compound & space group & case & theory & result \\
\hline
monoclinic barium disilicide & C2/m & - & DFT (PBEsol) & shortest interatomic distance involving Ba 3.377 Å \\
orthorhombic intermetallic V$_6$MoW$_3$ & Amm2 & on the lattice of Nb6MoW3 & r2SCAN meta-GGA & avg. NN distance r$_{NN}$ 2.766 Å; first-shell ⟨d⟩ at the V site 2.959 Å \\